Mg2La3Ag (space group P4/mmm) was studied in DFT-r2SCAN, where its resistivity times mean free path, ρλ (along c) equals 26.86 10⁻¹⁶ Ω m².

tetragonal ZnZr3Ti2 (space group P4/mmm) (at the lattice parameters of MgZr3Ti2) was studied in DFT-r2SCAN, where its resistivity times mean free path, ρλ (along c) equals 27.81 10⁻¹⁶ Ω m².

rhombohedral NbAl4 (space group R-3m) was studied in DFT-r2SCAN, where its resistivity times mean free path, ρλ (along c) equals 12.48 10⁻¹⁶ Ω m².

Within DFT-PBEsol, tetragonal Hf2Au3Cu (space group P4mm) is found to have a resistivity times mean free path, ρλ (along c) of 46.81 10⁻¹⁶ Ω m².

tetragonal Ir3Ga2Al (space group P4/mmm) was studied in DFT-r2SCAN, where its resistivity times mean free path, ρλ (along c) equals 21.80 10⁻¹⁶ Ω m².

Within DFT-PBEsol, trigonal TaNbTi2C2 (space group P3m1) (at the lattice parameters of TaNbMo2C2) is found to have a resistivity times mean free path, ρλ (along c) of 9.036 10⁻¹⁶ Ω m².

Sr2RhAuN (space group P4/mmm) was studied in DFT-r2SCAN, where its resistivity times mean free path, ρλ (along c) equals 7.696 10⁻¹⁶ Ω m².

hexagonal Ti2NbGe3 (space group P-6m2) was studied in DFT-PBEsol, where its resistivity times mean free path, ρλ (along c) equals 27.78 10⁻¹⁶ Ω m².

Within DFT-r2SCAN, trigonal Sc3Rh2 (space group P-3m1) (at the lattice parameters of Sc3Pt2) is found to have a resistivity times mean free path, ρλ (along c) of 10.45 10⁻¹⁶ Ω m².

SrAg2GaSn (space group I4mm) (on the lattice of SrAg2GaGe) was studied in DFT-r2SCAN, where its resistivity times mean free path, ρλ (along c) equals 10.71 10⁻¹⁶ Ω m².

rhombohedral ScSnO2 (space group R-3m) (at the lattice parameters of InSnO2) was studied in DFT-r2SCAN, where its resistivity times mean free path, ρλ (along c) equals 528.8 10⁻¹⁶ Ω m².

tetragonal BaAlGaSn2 (space group I-4m2) (at the lattice parameters of BaMgGaSn2) was studied in DFT-r2SCAN, where its resistivity times mean free path, ρλ (along c) equals 21.49 10⁻¹⁶ Ω m².